First-principles data

Crystal	System	Functional	Remark	Thermodynamic charge-state transition energy (-1/-2) measured from the valence band top of amorphous InGaZnO4 [eV]
oxygen interstitial near the heterointerface of an amorphous SiO2 film on amorphous InGaZnO4	InGaZnO4 (amorphous), 5.7 Å in from interface 1, first coordination shell 1 In + 1 O + 1 Zn at defect charge +2 vs. 2 Ga + 1 In + 1 Zn at -2	HISS	one site in one model; a metastable level in HSE06; includes a wider rearrangement of the stack; the defect moves or rebonds away from this site; not converged with the cell's size; its depth differs with its charge; the same calculation in HSE06 missed its lab check	1.82